Simulation summary

formula  symmetry  method  magnetic moment per atom [μ_B/atom]
TiZrC  Pmmn  r2SCAN  0.00